We ran r²SCAN with spin–orbit coupling on Cs2 H8 Mg3 in C2/m, no. 12 and found that its valence spin splitting is 0.00 meV, its valence spin splitting coefficient α is 0.00 eV Å, its conduction spin splitting is 0.00 meV and its conduction spin splitting coefficient α is 0.00 eV Å.